| compound | symmetry | functional | remark | E<sub>mix</sub> (ref. CsKS and TlKS, both Pnma) [meV per atom] |
|---|---|---|---|---|
| CsTlK<sub>2</sub>S<sub>2</sub> | Pmn2<sub>1</sub>, No. 31 | optB88-vdW | doubtful: the cell and its end members may not have kept one structure | 0.730 |
| CsTl<sub>3</sub>K<sub>4</sub>S<sub>4</sub> | Pm, No. 6 | HSE06 | doubtful: it includes the strain energy of another functional's geometry | 19.50 |